Calculated properties

A neutral Nb-on-Mo antisite in Nb4MoCN4 (P3m1) (40-atom cell, from the pure elements) was studied in PBEsol, where its E_form equals -0.86 eV.

Within MACE-MPA-0+D3(BJ) (machine-learned potential), the neutral lithium interstitial in monoclinic Mo4S5SeTe2 (Pm, No. 6) (24-atom host supercell, chemical potentials taken from the elemental phases) is found to have an E_form of -1.46 eV.

The neutral boron interstitial in tetragonal MgLa2CBi (P4/mmm, No. 123) (40-atom host supercell, chemical potentials taken from the elemental phases) was studied in PBEsol (remark: doubtful), where its E_form equals 2.26 eV.

A neutral zinc monovacancy (site 2 of 3) in monoclinic ordered Mg0.25Zn0.75O (Cc, No. 9) (32-atom host supercell, chemical potentials taken from the elemental phases) was studied in MACE-MPA-0 (machine-learned potential), where its E_form equals 4.36 eV.

Neutral interstitial cadmium in monoclinic Zn3CdMg2S6 (Cm, No. 8) (24-atom host supercell, chemical potentials taken from the elemental phases) was studied in PET-OMat-S+D3(BJ) (machine-learned potential), where its E_form equals 3.01 eV.

Neutral antisite zinc on the cobalt sublattice in rhombohedral Sn4ZnCo2 (R-3m, No. 166) (28-atom host supercell, chemical potentials taken from the elemental phases) was studied in PBEsol, where its E_form equals 0.61 eV.

Within BEEF-vdW, neutral antisite cobalt on the aluminum sublattice (next to 3 Al, 12 Co and 1 Ti) in trigonal Al2Co8WTi (P3m1, No. 156) (36-atom host supercell, chemical potentials taken from the elemental phases) (remark: doubtful: it includes the strain energy of another functional's geometry) is found to have an E_form of 1.02 eV.

The neutral nitrogen interstitial in tetragonal AgAu2Pd9 (P4/mmm, No. 123) (24-atom host supercell, chemical potentials taken from the elemental phases) was studied in PBEsol, where its E_form equals 2.36 eV.

Neutral antisite potassium on the silver sublattice in trigonal V2FeAg2KO8 (P-3, No. 147) (42-atom host supercell, chemical potentials taken from the elemental phases) was studied in BEEF-vdW (remark: not the ground state; doubtful: it includes the strain energy of another functional's geometry), where its E_form equals -2.36 eV.

A neutral germanium monovacancy (site 3 of 3) in orthorhombic Ge5Si2C (Cmm2, No. 35) (32-atom host supercell, chemical potentials taken from the elemental phases) was studied in PET-OMat-S (machine-learned potential), where its E_form equals 1.37 eV.

The neutral oxygen interstitial in trigonal LuH3 (24-atom supercell, H-rich conditions) was studied in OFR2 (remark: doubtful: it includes the strain energy of another functional's geometry), where its E_form equals -2.86 eV.

Within HSE06, neutral antisite gallium on the aluminum sublattice (next to 1 As and 3 Sb) in triclinic Al2Ga2AsSb3 (P1, No. 1) (32-atom host supercell, chemical potentials taken from the elemental phases) (remark: doubtful: it includes the strain energy of another functional's geometry) is found to have an E_form of 0.13 eV.